DFT results

bcc Mo(111)/hexagonal WSe2(0001) stack by r²SCAN+rVV10 (remark: this method failed a lab check: work of separation) → work of separation per unit area 1.07 J/m2
Rh(111) on a SrMoO4(001) substrate by r²SCAN+rVV10 (remark: this method failed a lab check: a work of adhesion's change between two substrates) → interface separation energy 0.93 J/m2, metal–substrate work of adhesion Wa (not exceeding 2σ_metal) 0.93 J/m2, Young contact angle θY 131 deg
hexagonal Hf(0001)/orthorhombic BaPd(010) stack by r²SCAN+rVV10 → work of separation per unit area 1.86 J/m2, d_min (film–substrate) 2.60 Å, interfacial contact potential 2.49 eV
Cu(001) on a MgGa2O4(001) substrate by r²SCAN+rVV10 (remark: this method failed a lab check: a work of adhesion's change between two substrates) → interface separation energy 0.92 J/m2, metal–substrate work of adhesion Wa (not exceeding 2σ_metal) 0.92 J/m2, Young contact angle θY 123 deg
P-3m1 HfS2(0001) on P63/m Si3N4(0001) by r²SCAN+rVV10 → work of separation per unit area 1.24 J/m2, d_min (film–substrate) 2.10 Å, interfacial dipole shift -0.41 eV
tetragonal Na2HgO2(001)/α-Bi2Ti4O11(100) stack by r²SCAN+rVV10 → work of separation per unit area 0.38 J/m2, d_min (film–substrate) 2.22 Å, interfacial dipole shift -1.23 eV
orthorhombic PtGe(001)/tetragonal Sr2ZnN2(001) stack by r²SCAN+rVV10 (remark: this method failed a lab check: work of separation) → work of separation per unit area 1.64 J/m2
hexagonal ZrNi3(0001)/trigonal HfTe2(0001) stack by r²SCAN+rVV10 → work of separation per unit area 1.35 J/m2, d_min (film–substrate) 2.54 Å, interfacial contact potential -0.15 eV
Ru(0001) on an Y2Si2O7(111) substrate by r²SCAN+rVV10 (remark: this method failed a lab check: a work of adhesion's change between two substrates) → interface separation energy 1.05 J/m2, metal–substrate work of adhesion Wa (not exceeding 2σ_metal) 1.05 J/m2, Young contact angle θY 133 deg
B2 PrMg(111)/hexagonal Pm(0001) stack by r²SCAN+rVV10 → work of separation per unit area 1.84 J/m2, d_min (film–substrate) 3.09 Å, interfacial contact potential -0.87 eV
hexagonal Ru(10-10)/orthorhombic Cu3Sn(001) stack by r²SCAN+rVV10 → work of separation per unit area 4.26 J/m2, d_min (film–substrate) 2.67 Å, interfacial contact potential 0.20 eV
hexagonal SrAg5(10-10)/monoclinic SrGa4O7(100) stack by r²SCAN+rVV10 (remark: this method failed a lab check: work of separation) → work of separation per unit area 2.45 J/m2